{"compound": "the gas-phase reaction HfCp2Cl2 + C6H5OH → Hf(OC6H5)CpCl2 + CpH", "system": "second reactant: a molecular model of a phenolic hydroxyl; surface modeled: an oxidised carbon mask, or a resist", "method": "transition-state theory with Eckart tunneling on ωB97M-V//ωB97X-D3(BJ)", "remark": "not checked against measurements; part of the path wasn't followed, so the barrier may be higher", "log10 of the reaction probability per collision (100 °C, high-pressure limit)": -15.5, "log10 of the reaction probability per collision (200 °C, high-pressure limit)": -13.8, "log10 of the reaction probability per collision (300 °C, high-pressure limit)": -12.6, "log10 of the reaction probability per collision (400 °C, high-pressure limit)": -11.7}
{"compound": "(B, H) co-doped rutile TiO2 (1 Ti-site B and 1 interstitial H in 8 f.u.)", "system": "stress-free P1 structure, lowest-energy arrangement identified", "method": "r²SCAN+rVV10", "remark": "not checked against measurements", "mean bond length of B [Å]": 1.388, "shortest bond of B [Å]": 1.372, "effective coordination number of B": 3, "largest displacement of B from its ideal site [Å]": 1.17, "mean bond length of Ti [Å]": 1.940, "shortest bond of Ti [Å]": 1.794}
{"compound": "tetragonal (P42/nmc) ZrO2:Sm with Sm at a cation-site fraction of 18.8% and compensating V_O at an O-site fraction of 4.69%", "system": "unstressed, disorder represented by a single Zr26Sm6O61 quasirandom cell", "method": "r²SCAN+rVV10", "remark": "the tetragonal cell is distorted, and is tetragonal only on average; nearer to cubic than to tetragonal", "effective coordination number of Sm": 7.8, "mean bond length of Sm [Å]": 2.372, "effective coordination number of Zr": 6.6, "mean bond length of Zr [Å]": 2.155, "effective coordination number of O": 3.5, "mean bond length of O [Å]": 2.183}
{"compound": "amorphous Ga-Zn-O with Ga:Zn = 1:1", "system": "Zn atom (neighbours O at 1.94, 1.95, 1.98 and 2.11 Å; H at 1.90 Å; nearest metal Zn at 2.69 Å; 1.9 Å from the defect) at interstitial H (charge 0; as H on metal; nearest metals Zn at 1.7 Å, Zn at 1.9 Å, Ga at 3.1 Å, Zn at 3.4 Å and Ga at 3.6 Å)", "method": "LAK on r²SCAN geometries", "remark": "a learned potential made the glass; the structure isn't a minimum in HSE06; this form is never the stable one in HSE06", "net s spin on the atom (in its PAW sphere) [electrons]": -0.010, "net p spin on the atom (in its PAW sphere) [electrons]": -0.011, "net d spin on the atom (in its PAW sphere) [electrons]": 0.063}
{"compound": "perovskite-type BiAlO3", "system": "monodomain R3c crystal, stress-free lattice, a ≤ b ≤ c in the pseudocubic frame, fixed-strain values at 0 K", "method": "PBEsol", "remark": "not checked against measurements; the cell is polar, so this may be a frozen ferroelectric's response", "lowest principal static permittivity": 34.2, "middle principal static permittivity": 63.6, "highest principal static permittivity": 63.6}
{"compound": "polar orthorhombic (Pca21) ZrO2 with Ge on 6.25% of the cation sites and uncompensated vacancies on 3.12% of the O sites", "system": "stress-free, one quasi-random Zr30Ge2O62 cell", "method": "r²SCAN+rVV10", "remark": "not checked against measurements", "lattice constant a [Å]": 5.287, "lattice constant b [Å]": 5.049, "lattice constant c [Å]": 5.109}
{"compound": "elementary step cyclo[C(CHC)CHCHCHCHCH]* → cyclo[C(CC)CHCHCHCHCH]* + H* on the Mo(111) surface", "method": "optB88-vdW//rev-vdW-DF2", "remark": "not checked against measurements", "reaction energy (each species adsorbed separately) [eV]": -0.06}
{"compound": "C", "space_group": "No. 227", "system": "Cu substitutional, neutral defect with 3 unpaired electrons, concentration 1 × 10²⁰ cm⁻³", "method": "PBEsol (partly with r²SCAN force constants) + T-matrix and Boltzmann transport", "remark": "the same calculation in r2SCAN missed its lab check; leaves out scattering by the defect's spin or reorientation; from a small supercell, whose images affect the defect strongly", "lattice thermal conductivity at 300 K (free paths limited by boundaries to 20 nm) [W/(m K)]": 64.8, "lattice thermal conductivity at 300 K (free paths limited by boundaries to 100 nm) [W/(m K)]": 177, "lattice thermal conductivity at 300 K (free paths limited by boundaries to 1000 nm) [W/(m K)]": 338}
{"compound": "Si(100)-(2×1) surface with two H per dimer (one on each atom) versus an amorphous SiO2 surface with 4.1 OH sites per nm²", "system": "initial uptake of MoCl5 after the inhibitor butylphosphonic acid (100 Pa; a layer with a one-molecule gap in each cell wherever it stays), precursor supplied at 10 Pa", "method": "transition-state theory on HSE06-D3(BJ)//r²SCAN+rVV10 (no better than guessing on published processes)", "remark": "r2SCAN+rVV10 missed its lab check on sticking probabilities; first steps on ideal surfaces, not a film's selectivity; one patch of a glass that a learned potential made; the slab has a lower form; this approach missed its lab check on selectivity", "log10 of the uptake rate on H-terminated Si over that on SiO2 (250 °C)": -1.5, "log10 of the uptake rate on H-terminated Si over that on SiO2 (400 °C)": -1.9, "log10 of the uptake rate on H-terminated Si over that on SiO2 (550 °C)": -2.1}
{"compound": "α-cristobalite SiO2(101) with single silanols (one OH per surface Si) at 4.9 per nm²", "system": "reaction O-WF5* + GeH4 → O-WHF4* + GeH3F (ligand swap with a co-reactant; following O-H* + WF6 → O-WF5* + HF; the grafted W is bonded to one O of the surface), 1.63 nm² simulation cell", "method": "transition-state theory on rev-vdW-DF2//r²SCAN+rVV10", "remark": "not checked against measurements; the products lie above the transition state", "log10 of the rate of crossing the barrier in s⁻¹ (from the gas at 1 Torr, per free site, 100 °C)": -14.5, "log10 of the rate of crossing the barrier in s⁻¹ (from the gas at 1 Torr, per free site, 200 °C)": -11.1, "log10 of the rate of crossing the barrier in s⁻¹ (from the gas at 1 Torr, per free site, 300 °C)": -8.9, "log10 of the rate of crossing the barrier in s⁻¹ (from the gas at 1 Torr, per free site, 400 °C)": -7.3, "log10 of the rate constant of crossing the barrier in s⁻¹ (from the adsorbed state, 100 °C)": -7.5, "log10 of the rate constant of crossing the barrier in s⁻¹ (from the adsorbed state, 200 °C)": -3.7}
{"compound": "In2O3 with an amorphous structure", "system": "O atom (bonded to 3 In; 3.51 Å from the defect) at interstitial H (charge -1; as H on metal; nearest metals In at 1.8 Å, In at 2.2 Å, In at 2.8 Å, In at 3.4 Å and In at 3.5 Å)", "method": "r2SCAN", "remark": "such values missed their lab check; a learned potential made the glass; usually not the lowest form at this charge", "quadrupole coupling C_Q of ¹⁷O [MHz]": 5.26, "field-gradient asymmetry η": 0.34}
{"compound": "amorphous HfO2 with 6.7 OH per nm²", "system": "hexafluoroacetylacetone (enol) adsorbed, 1.19 nm² cell", "method": "optB88-vdW//r²SCAN+rVV10", "remark": "not checked against measurements; one patch of a glass that a learned potential made", "molecular adsorption energy (negative if bound) [eV]": -1.25}
{"compound": "gaseous C3H6", "system": "name: propene", "method": "PBE0-D3(BJ)//ωB97X-D3(BJ)", "vertical ionization energy [eV]": 9.72, "adiabatic ionization energy [eV]": 9.37}
{"compound": "O vacancy in the vicinity of the a-InGaZnO4/a-Al2O3 interface", "system": "5.1 Å from interface 2 on the amorphous Al2O3 side", "method": "HSE06", "remark": "one site in one model; one charge is only metastable; includes a wider rearrangement of the stack; a lower structure may be missing; this method missed its lab check", "transition level above valence band of amorphous InGaZnO4 (+2/+1) [eV]": 4.88, "transition level above valence band of amorphous InGaZnO4 (+2/0) [eV]": 3.99}
{"compound": "Si(100)-(2×1), with one H on each dimer atom", "system": "reaction Si-H* + SiH4 → Si-SiH3* + H2, 1.18 nm² cell, gas at 10 Pa", "method": "transition-state theory on HSE06-D3(BJ)//r²SCAN+rVV10", "remark": "r2SCAN+rVV10 missed its lab check on sticking probabilities; with estimated vibrations", "log10 of the rate constant of the reaction from the adsorbed state in s⁻¹ (250 °C)": -11.5}
{"compound": "the gas-phase dissociation TiI2 → TiI + I", "method": "r²SCAN-D4//ωB97X-D3(BJ)", "remark": "not checked against measurements", "bond dissociation energy at 0 K [eV]": 3.57}
{"compound": "clean NiAl(110)", "system": "C atom (bonded to 3 H and C; one of 3 alike) of intact adsorbed tBuNH2, coverage = 1.08/nm2", "method": "r²SCAN ΔSCF on r²SCAN+rVV10 geometries", "remark": "not checked against measurements; the hole is probably overscreened in this small cell", "core-level C 1s binding-energy shift (relative to C bonded to 3 H and C in gaseous tBuNH2, after adding the adsorbate-free surface's work function) [eV]": -0.39, "final-state (screening) part of the C 1s shift (relative to C bonded to 3 H and C in gaseous tBuNH2, after adding the adsorbate-free surface's work function) [eV]": -1.80}
{"compound": "O-deficient orthorhombic Pca2_1 ZrO2 with uncompensated vacancies on 3.12% of the O sites", "system": "single-domain (111)-oriented film, -2% biaxial strain, Zr32O62 supercell, axis 1 along the long axis, axis 3 along the polarization referenced to fluorite", "method": "LDA", "remark": "not checked against measurements", "piezoelectric constant e33 [C/m²]": -2.94, "piezoelectric constant e31 [C/m²]": -0.97, "piezoelectric constant e32 [C/m²]": -1.90, "piezoelectric constant e15 [C/m²]": -0.11, "piezoelectric constant e24 [C/m²]": 0.77}
{"compound": "reaction Ru(Me-amd)* + O* → Ru(CH3NC(CH3)NCH2)* + OH* on Ru(10-11)", "system": "Me-amd: N,N'-dimethylacetamidinate", "method": "harmonic transition-state theory on optB88-vdW//rev-vdW-DF2", "remark": "the same calculation in rev-vdW-DF2 missed its lab check on barriers", "log10 of the forward rate constant in s⁻¹ (200 °C, per site at unit coverages)": -1.9, "log10 of the forward rate constant in s⁻¹ (300 °C, per site at unit coverages)": 0.6, "log10 of the forward rate constant in s⁻¹ (400 °C, per site at unit coverages)": 2.4, "log10 of the backward rate constant in s⁻¹ (300 °C, per site at unit coverages)": 1.6}
{"compound": "reaction CH3C(CH2)CH2* → tmm* + H* on Mo/N-terminated β-Mo2N(001)", "system": "tmm: trimethylenemethane", "method": "harmonic transition-state theory on rev-vdW-DF2", "remark": "this method missed its lab check on barriers; the program warned about an electronic state", "log10 of the backward rate constant in s⁻¹ (300 °C, per site at unit coverages)": 5.3}
{"compound": "gas-phase dissociative electron attachment e⁻ + SiMe(NCO) → Si(NCO)⁻ + CH3", "method": "PBE0-D3(BJ)//ωB97X-D3(BJ)", "remark": "not checked against measurements", "thermochemical threshold energy at 0 K [eV]": 1.68}
{"compound": "4H-SiC", "space_group": "No. 186", "system": "4H-type stacking", "method": "HSE06 (partly with r²SCAN force constants) + 3- and 4-phonon and isotope scattering", "remark": "not checked against measurements", "mean phonon scattering rate at 300 K (2 THz) [ns⁻¹]": 1.7, "mean phonon scattering rate at 300 K (3 THz) [ns⁻¹]": 6.0, "mean phonon scattering rate at 300 K (4 THz) [ns⁻¹]": 5.8, "mean phonon scattering rate at 300 K (6 THz) [ns⁻¹]": 20, "mean phonon scattering rate at 300 K (8 THz) [ns⁻¹]": 30, "mean phonon scattering rate at 300 K (12 THz) [ns⁻¹]": 91}
{"compound": "CH2CCHC adsorbed on Rh(111)", "method": "RPBE//rev-vdW-DF2", "remark": "the same calculation in rev-vdW-DF2 missed its lab check", "formation energy (against CH4(g) and H2(g)) [eV]": 5.35}
{"compound": "gas-phase reaction Hf(CH3)2Cp2 + Si(OH)(NH2)3 → Hf(OSi(NH2)3)(CH3)Cp2 + CH4", "system": "second reactant: a molecular model of a silanol on nitride; surface modeled: silicon nitride", "method": "transition-state theory with Eckart tunneling on ωB97M-V//ωB97X-D3(BJ)", "remark": "not checked against measurements", "log10 of the rate constant in cm³ molecule⁻¹ s⁻¹ (100 °C, high-pressure limit)": -19.1, "log10 of the rate constant in cm³ molecule⁻¹ s⁻¹ (200 °C, high-pressure limit)": -18.9, "log10 of the rate constant in cm³ molecule⁻¹ s⁻¹ (300 °C, high-pressure limit)": -18.7, "log10 of the rate constant in cm³ molecule⁻¹ s⁻¹ (400 °C, high-pressure limit)": -18.5}